Computed values

* KBe2BO3H2 in R32: GGA-PBEsol mean atomic volume 11.1 A^3/atom
* K2ScInO4 in P-6m2: PET-OMat-S (machine-learned potential) mean atomic volume 14.6 A^3/atom